Computed values

Compound; Space group; System; Functional; Result; expt.
Na₄GeO₃; Cc, monoclinic; -; MACE-MPA-0 (machine-learned potential); lowest ω_opt(Γ) (< 0 if imaginary) 62.31 cm⁻¹; -
Se; P3121; -; PBE+D3; lowest ω_opt(Γ) (< 0 if imaginary) 115.0 cm⁻¹; -
ScPb₂TaO₆; Amm2, orthorhombic; -; MACE-MPA-0 (machine-learned potential); lowest ω_opt(Γ) (< 0 if imaginary) 38.96 cm⁻¹; -
HfVN₂; Pmmn, orthorhombic; -; r2SCAN; lowest ω_opt(Γ) (< 0 if imaginary) 138.3 cm⁻¹; -
GeTi₂O₆; C222, orthorhombic; -; MACE-MPA-0 (machine-learned potential); lowest ω_opt(Γ) (< 0 if imaginary) -50.56 cm⁻¹; -
K₂SnBrClI₄; I4mm, tetragonal; -; PET-MAD-S 1.6 (machine-learned potential); lowest ω_opt(Γ) (< 0 if imaginary) -33.14 cm⁻¹; -
NbV; Cmmm, orthorhombic; +0.75% [100]/[001] shear strain; MACE-MPA-0 (machine-learned potential); lowest ω_opt(Γ) (< 0 if imaginary) 166.0 cm⁻¹; -
Au₂ZnGeS₄; I4̄2m, tetragonal; -; PET-MAD-S 1.6 (machine-learned potential); lowest ω_opt(Γ) (< 0 if imaginary) -58.95 cm⁻¹; -
Ge₃Si; P3m1, trigonal; -; GFN1-xTB (tight binding); lowest ω_opt(Γ) (< 0 if imaginary) 45.04 cm⁻¹; -
2H-SiC; -; -; PBE; "lowest ω_opt(Γ) (< 0 if imaginary) 257.2 cm⁻¹; ε_∞ (isotropic average) 7.078"; electronic permittivity = 6.84 (2H, along c)
LaYS₃; P3m1, trigonal; uniaxial [0001] strain of +2.4%; PBE; "lowest ω_opt(Γ) (< 0 if imaginary) 76.00 cm⁻¹; ε_∞ (isotropic average) 6.870"; -
ScCd₃C; Pm3̄m, cubic; -; LDA; lowest ω_opt(Γ) (< 0 if imaginary) -94.16 cm⁻¹; -